Simulation summary

Within detailed balance with unit sticking on r2SCAN+rVV10//rev-vdW-DF2, AlCl2I adspecies on the Al termination of Ni2Al3(10-11) (remark: the same calculation in rev-vdW-DF2 missed its lab check on binding energies) is found to have a log10 of the desorption rate constant in s⁻¹ (200 °C) of -12.1, a log10 of the desorption rate constant in s⁻¹ (300 °C) of -7.1 and a log10 of the desorption rate constant in s⁻¹ (400 °C) of -3.6.
Within detailed balance with unit sticking on RPBE//rev-vdW-DF2, CHCCHCO adsorbed on the Rh(100) surface (remark: the same calculation in rev-vdW-DF2 missed its lab check on binding energies) is found to have a log10 of the desorption rate constant in s⁻¹ (200 °C) of -13.6, a log10 of the desorption rate constant in s⁻¹ (300 °C) of -7.9 and a log10 of the desorption rate constant in s⁻¹ (400 °C) of -3.9.